First-principles data

| Crystal | System | Method | Remark | Change in adsorption energy from the clean surface (positive if weaker) [eV] |
|---|---|---|---|---|
| CHOH coadsorbed with acac on Rh(111) (acac preadsorbed at 1.9 nm⁻²) | 1.57 nm² cell, acac: acetylacetonate | rev-vdW-DF2 | this method missed its lab check on clean surfaces; the clean surface's cell may differ in width | -0.10 |
| HCOOH adsorbed on Ru(10-15) precovered with 8.9 O per nm² | 1.35 nm² cell | r2SCAN+rVV10//rev-vdW-DF2 | the same calculation in rev-vdW-DF2 missed its lab check on clean surfaces; an adsorbed state may be short-lived; the search may have missed a lower arrangement of the layer | 0.41 |
| SiH₄ on dmap-precovered Ni/Si-terminated NiSi(111) (1.9 dmap/nm²) | 1.54 nm² cell, dmap: 1-dimethylamino-2-propoxide | RPBE//rev-vdW-DF2 | the same calculation in rev-vdW-DF2 missed its lab check on clean surfaces; an adsorbed state may be short-lived; the layer has a lower arrangement that the search missed; the clean surface's cell may differ in width; it binds differently on the clean surface | -0.05 |
| HI adsorbate on the CoSi(100) slab with mixed Co–Si termination and a pre-existing I adlayer of 6.0 atoms/nm² | A = 1.17 nm² | RPBE//rev-vdW-DF2 | the same calculation in rev-vdW-DF2 missed its lab check on clean surfaces; it binds differently on the clean surface | 0.36 |
| TaI₅ on Al₃Ta(110) with Al termination and an H precoverage of 17.2 per nm² | A = 1.4 nm² | RPBE//rev-vdW-DF2 | the same calculation in rev-vdW-DF2 missed its lab check on clean surfaces; the surface itself rearranges; it may split as it lands; an adsorbed state may be short-lived; the search may have missed a lower arrangement of the layer; may include a further rebuilding of the surface; it binds differently on the clean surface | 0.79 |
| AlI₃ adsorbed on the Al-terminated Al₃Ti(110) surface precovered with 17.1 Al atoms/nm² | A = 1.4 nm² | r2SCAN+rVV10//rev-vdW-DF2 | the same calculation in rev-vdW-DF2 missed its lab check on clean surfaces; the surface itself rearranges; an adsorbed state may be short-lived; it may split as it lands | 1.07 |
| HCOOH adsorbed on the Mo(110) surface precovered with 1.7 × 10^14 (CH₃)₃CN/cm² | A = 1.75 nm² | r2SCAN+rVV10//rev-vdW-DF2 | the same calculation in rev-vdW-DF2 missed its lab check on clean surfaces; the clean surface's cell may differ in width | -0.04 |
| MoO2Br2 adsorbed on Si-terminated tetragonal MoSi2(112) precovered with 6.5 CH3 per nm² | 1.24 nm² cell | optB88-vdW//rev-vdW-DF2 | the same calculation in rev-vdW-DF2 missed its lab check on clean surfaces; the surface itself rearranges; the layer rearranges into a higher form than its reference, and a lower one may exist; it may split as it lands; an adsorbed state may be short-lived; the layer has a lower arrangement that the search missed; may include a further rebuilding of the surface | 1.42 |
| PF3 adsorbed on Ni-terminated δ-Ni2Si(100) (axes b < a < c) precovered with 8.6 SiCl per nm² | 1.05 nm² cell | r2SCAN+rVV10//rev-vdW-DF2 | the same calculation in rev-vdW-DF2 missed its lab check on clean surfaces; the layer rearranges into a lower form than its reference; it binds differently on the clean surface | 1.80 |
| SiHI2 adsorbed on Si-terminated Mo3Si(110) precovered with 5.9 O per nm² | 1.35 nm² cell | RPBE//rev-vdW-DF2 | the same calculation in rev-vdW-DF2 missed its lab check on clean surfaces; the layer rearranges into a higher form than its reference, and a lower one may exist; an adsorbed state may be short-lived | 0.42 |
| SiH4 adsorbed on Si-terminated MnP-type RhSi(011) (axes b < a < c) precovered with 8.8 Cl per nm² | 1.58 nm² cell | r2SCAN+rVV10//rev-vdW-DF2 | the same calculation in rev-vdW-DF2 missed its lab check on clean surfaces; it binds differently on the clean surface | 0.30 |
| Co(acac)3 adsorbed on Si-terminated CoSi2(111) precovered with 4.0 CH3 per nm² | 1.49 nm² cell, acac: acetylacetonate | r2SCAN+rVV10//rev-vdW-DF2 | the same calculation in rev-vdW-DF2 missed its lab check on clean surfaces; it binds differently on the clean surface | 0.44 |
| SiHCl₂ adsorbed on Si-terminated tetragonal WSi₂(112) precovered with 4.8 CH₃ per nm² | A = 1.24 nm² | r2SCAN+rVV10//rev-vdW-DF2 | the same calculation in rev-vdW-DF2 missed its lab check on clean surfaces; the surface itself rearranges; the layer rearranges into a higher form than its reference, and a lower one may exist; an adsorbed state may be short-lived | 0.89 |
| SiH₃SiH₂ on NbSi₂(101̄2) with Si termination and an Br precoverage of 6.5 per nm² | A = 1.53 nm² | rev-vdW-DF2 | this method missed its lab check on clean surfaces; the surface itself rearranges; the layer rearranges into a higher form than its reference, and a lower one may exist; an adsorbed state may be short-lived; the clean surface was searched harder than the layer | 0.94 |
| CH₃OH on Ir(111) precovered with C5HF6O2 (hfac) at 1.9 per nm² | 1.61 nm² cell, hfac: hexafluoroacetylacetonate | optB88-vdW//rev-vdW-DF2 | the same calculation in rev-vdW-DF2 missed its lab check on clean surfaces; the clean surface's cell may differ in width | -0.28 |
| CH₃/NiAl(110) (Al/Ni termination, acac precoverage 2.4 × 10¹⁴ cm⁻²) | 1.64 nm² cell, acac: acetylacetonate | rev-vdW-DF2 | this method missed its lab check on clean surfaces; the clean surface's cell may differ in width | -0.01 |
| H₂ adsorbed on CsCl-type RuSi(110), Ru/Si termination, H precoverage 14.4 nm⁻² | A = 0.97 nm² | r2SCAN+rVV10//rev-vdW-DF2 | the same calculation in rev-vdW-DF2 missed its lab check on clean surfaces; it binds differently on the clean surface | 0.43 |
| Al(CH3CH(CH2)CH3)3 adsorbed on Al-terminated RuAl(100) precovered with 2.5 (Cp) per nm² | 1.61 nm² cell | RPBE//rev-vdW-DF2 | the same calculation in rev-vdW-DF2 missed its lab check on clean surfaces; it binds differently on the clean surface | 0.43 |
| SiH₂I₂ adsorbed on the Si-terminated TaSi₂(101̄2) surface precovered with 11.8 Si atoms/nm² | A = 1.53 nm² | optB88-vdW//rev-vdW-DF2 | the same calculation in rev-vdW-DF2 missed its lab check on clean surfaces; an adsorbed state may be short-lived; it may split as it lands; it binds differently on the clean surface | 0.32 |
| AlH(CH₃)₂ on the Al/Rh-terminated (110) surface of RhAl at an initial CH₃ coverage of 7.9 nm⁻² | A = 1.01 nm² | RPBE//rev-vdW-DF2 | the same calculation in rev-vdW-DF2 missed its lab check on clean surfaces; a bond is so stretched that an adsorbate may be little more than its pieces; it binds differently on the clean surface | 1.78 |
| AlH3(N(CH3)3) adsorbed on Al/Co-terminated CoAl(110) precovered with 6.6 Cl per nm² | A = 0.91 nm² | rev-vdW-DF2 | this method missed its lab check on clean surfaces; the layer rearranges into a higher form than its reference, and a lower one may exist; it may split as it lands | 0.69 |
| H₂ on the Si-terminated PtSi(011) surface (axes b < a < c) with a precoverage of 15.8 Si per nm² | A = 1.58 nm² | r2SCAN+rVV10//rev-vdW-DF2 | the same calculation in rev-vdW-DF2 missed its lab check on clean surfaces; an adsorbed state may be short-lived; the search may have missed a lower arrangement of the layer | -0.02 |
| AlH(CH3)2 adsorbed on Al/Sc-terminated Al3Sc(111) precovered with 2.5 acac per nm² | 2.03 nm² cell, acac: acetylacetonate | rev-vdW-DF2 | this method missed its lab check on clean surfaces; an adsorbed state may be short-lived; the clean surface's cell may differ in width | 0.25 |
| AlI₃ on the Al-terminated CuAl₂(001) slab (θ phase, initial I adatom density 6.8 per nm²) | A = 1.46 nm² | RPBE//rev-vdW-DF2 | the same calculation in rev-vdW-DF2 missed its lab check on clean surfaces; the surface itself rearranges; an adsorbed state may be short-lived; it binds differently on the clean surface | 1.58 |